DFT results

r2SCAN run on alpha-quartz SiO2 (P3221), C on Si's site next to interstitial O, charge 0, C1 symmetry, local vibrational mode: the 2nd highest of 5, in a phonon gap finished: share of the mode's kinetic energy (on the defect's C) = 0.40, share of the mode's kinetic energy (on an O 1.38 Å from the defect's C, the higher in share of 2 such) = 0.15, share of the mode's kinetic energy (on a nearby O) = 0.13, share of the mode's kinetic energy (on an O 1.38 Å from the defect's C, the lower in share of 2 such) = 0.04, share of the mode's kinetic energy (on a nearby Si) = 0.02, angle of the motion from the c axis (for the defect's C) = 26 degrees
r2SCAN run on diamond cubic Si (Fd-3m), interstitial C, charge -1, Cs symmetry, local vibrational mode: the 2nd highest of 2 finished: share of the mode's kinetic energy (on the defect's C) = 0.74, share of the mode's kinetic energy (on a Si 1.76 Å from the defect's C) = 0.20, share of the mode's kinetic energy (on a Si 1.80 Å from the defect's C) = 0.05, angle of the motion from a ⟨100⟩ direction (for the defect's C) = 23 degrees
r2SCAN run on zircon-type HfSiO₄, complex of the O vacancy and a H interstitial defect, charge +1, Cs symmetry, local vibrational mode: the 2nd highest of 2, a bend or wag of H across its bond to Si, in a phonon gap (remark: the H fills the vacancy) finished: share of the mode's kinetic energy (on the defect's H) = 0.88, share of the mode's kinetic energy (on a Si 1.52 Å from the defect's H) = 0.03, angle of the motion from the c axis (for the defect's H) = 90 degrees
r2SCAN run on monoclinic InGaZnO₄ (#10), complex of a N substitutional on O and a H interstitial defect, Ga and Zn ordered in rows, charge 0, Cs symmetry, local vibrational mode: the 3rd highest of 3, a bend or wag of H across its bond to N finished: share of the mode's kinetic energy (on the defect's H) = 0.95, share of the mode's kinetic energy (on the defect's N) = 0.02
r2SCAN run on rocksalt MgO, complex of the Mg vacancy and a H interstitial defect, charge -1, C4v symmetry, local vibrational mode: the 2nd highest of 2, a bend or wag of H across its bond to O, 2-fold degenerate finished: share of the mode's kinetic energy (on the defect's H) = 0.85, share of the mode's kinetic energy (on an O 0.98 Å from the defect's H) = 0.03
r2SCAN run on wurtzite GaN (#186), P substitutional on Ga, charge +2, C3v symmetry, local vibrational mode: the 5th highest of 5, in a phonon gap finished: share of the mode's kinetic energy (on the defect's P) = 0.30, share of the mode's kinetic energy (on an N 1.70 Å from the defect's P, the higher in share of 2 such) = 0.12, share of the mode's kinetic energy (on an N 1.69 Å from the defect's P, the higher in share of 2 such) = 0.09, share of the mode's kinetic energy (on an N 1.69 Å from the defect's P, the lower in share of 2 such) = 0.08, share of the mode's kinetic energy (on an N 1.70 Å from the defect's P, the lower in share of 2 such) = 0.08, angle of the motion from the c axis (for the defect's P) = 13 degrees
r2SCAN run on zincblende GaP, complex of a Zn substitutional on Ga and a H interstitial defect, charge 0, C3v symmetry, local vibrational mode: the 3rd highest of 4, 2-fold degenerate, in a phonon gap (remark: less sure, as it changed much in a smaller cell) finished: share of the mode's kinetic energy (on a P 1.41 Å from the defect's H) = 0.32, share of the mode's kinetic energy (on the defect's H) = 0.18, share of the mode's kinetic energy (on a nearby Ga, the higher in share of 2 such) = 0.04, share of the mode's kinetic energy (on a nearby Ga, the lower in share of 2 such) = 0.04, share of the mode's kinetic energy (on a nearby P, the higher in share of 2 such) = 0.03, share of the mode's kinetic energy (on a nearby P, the lower in share of 2 such) = 0.03
r2SCAN run on CuAu-I ordered InGaAs₂ (#115), C substitutional on As, In and Ga in alternate (001) planes (the real alloy is mostly random), charge -1, C2v symmetry, local vibrational mode: the highest of 3 finished: share of the mode's kinetic energy (on the defect's C) = 0.93, share of the mode's kinetic energy (on a Ga 2.05 Å from the defect's C, the higher in share of 2 such) = 0.03, share of the mode's kinetic energy (on a Ga 2.05 Å from the defect's C, the lower in share of 2 such) = 0.03, angle of the motion from the c axis (for the defect's C) = 90 degrees